First-principles data

We ran r2SCAN meta-GGA on Al3 Tb1 in R-3m and found that its second-order elastic constant C11 is 152 GPa, its second-order elastic constant C12 is 31.8 GPa, its second-order elastic constant C13 is 46.6 GPa, its second-order elastic constant C33 is 175 GPa, its second-order elastic constant C44 is 78.2 GPa and its second-order elastic constant C14 is -1.2 GPa.
When Mg1 Pd5 Pt2 in Pbam is calculated with r2SCAN meta-GGA, the E_form is -0.3 eV per atom.